DFT results

Task: estimate the dielectric-dependent r2SCAN hybrid on r2SCAN geometries result for the Ga vacancy at the perfect screw dislocation in GaAs (F-43m) (Burgers vector 1/2⟨110⟩, line along ⟨110⟩, core structure: glide set, reconstructed with a double period, one defect per 16.0 Å of line) (remark: the same calculation in r2SCAN missed its lab check in Si; may include the metastable core's own relaxation).
Answer: defect–dislocation binding energy at midgap EF, q = -1 at the core and q = -2 in the bulk, positive for attraction 1.86 eV

Task: estimate the HSE06 on r2SCAN geometries result for Be on Si's site at the C core of the Lomer edge dislocation in SiC (F-43m) (Burgers vector 1/2⟨110⟩, line along ⟨110⟩, glide plane (001), core structure: 5/7 ring, one defect per 12.3 Å of line) (remark: the same calculation in r2SCAN missed its lab check in Si; the crystal between the cell's cores is strongly sheared).
Answer: defect–dislocation binding energy at midgap EF, q = 0 at the core and q = -1 in the bulk, positive for attraction 1.12 eV, dislocation binding energy of the defect with charge 0, positive if attractive 1.98 eV and dislocation binding energy of the defect with charge -2, positive if attractive 0.93 eV

Q: What does r2SCAN give for Ti on In's site at the P core of the 30° Shockley partial in InP (F-43m) (Burgers vector 1/6⟨112⟩, line along ⟨110⟩, glide plane (111), core structure: glide set, with its core atoms paired along the line, one defect per 16.7 Å of line) (remark: this method missed its lab check in Si)?
A: The binding energy to the dislocation (positive = attractive) at a Fermi level 0.49 eV above the VBM is 0.15 eV and the binding energy to the dislocation (positive = attractive) at a Fermi level 0.99 eV above the VBM is 0.21 eV.

Task: estimate the HSE06 on r2SCAN geometries result for Ge substituting for B at the B core of a 30° Shockley partial in cubic BAs (F-43m) (Burgers vector 1/6⟨112⟩, line along ⟨110⟩, glide plane (111), core structure: glide set, with its core atoms paired along the line, one defect per 13.5 Å of line) (remark: the same calculation in r2SCAN missed its lab check in Si; includes the potential of a charged line, which depends on the cell).
Answer: dislocation binding energy of the defect with charge +1, positive if attractive 1.01 eV

Task: estimate the HSE06 on r2SCAN geometries result for interstitial helium atom at a 30° Shockley partial dislocation in cubic Si (Fd-3m) (Burgers vector 1/6⟨112⟩, line along ⟨110⟩, glide plane (111), core structure: glide set, with its core atoms paired along the line, one defect per 15.4 Å of line) (remark: the same calculation in r2SCAN missed its lab check).
Answer: binding energy to the dislocation (positive = attractive) at a Fermi level 0.16 eV above the VBM 0.68 eV and binding energy to the dislocation (positive = attractive) at a Fermi level 1.11 eV above the VBM 0.68 eV